Co2IrBi [P-3] by r2SCAN+rVV10 (remark: the magnetic order is undecided) -> maximum local moment m_max 1.96 Bohr magnetons, magnetic polarization J 0.66 T, magnitude of the spin polarization at the Fermi level 37 %, ferromagnetic stabilization energy relative to the lowest competing magnetic order 0.0 meV per magnetic atom
silver zinc antimonide Ag2ZnSb [P2_1/c] by r2SCAN+rVV10 -> volume 20.7 Å³/atom
Ru2Ni2La2PbBaO12 [R3] by r2SCAN -> calculated bandgap 1.04 eV
intermetallic Co5Ni2 [C2/m] by derived from the RPA on the volume (on r2SCAN's orbitals) -> RPA mass density 8.87 g/cm3
lithium gallium silicide LiGaSi2 [Imm2] by r2SCAN -> formation energy per atom -0.13 eV/atom
copper carbide CuC8 [Pmmm] by r2SCAN+rVV10 -> formation energy per atom 0.31 eV/atom
Cd2TeSe [I-42d] by r2SCAN+rVV10 -> volume 31.4 Å³/atom
V2Sc3MgLiN6 [R3m], double counting: fixed, bands: r2scan, kelvin: 600 by r2SCAN+DMFT at 600 K with a fixed double counting, paramagnetic -> DMFT bandgap Eg in the PM phase 0.0 eV, DMFT long-time local moment along one axis in the paramagnetic state, maximum over sites 1.08 Bohr magnetons, largest equal-time local moment along one axis in DMFT 2.00 Bohr magnetons
SrFe4Si2P2 [I4/mmm] by r2SCAN -> calculated bandgap 0.00 eV
Ag3HSe2O8 [P1] by r2SCAN -> formation energy per atom -0.57 eV/atom
InZnAsTe [R3m] by r2SCAN+rVV10 -> volume 28.2 Å³/atom
LiBC7 [Pnma], (001) surface by r2SCAN -> γ_surf 0.28 J/m²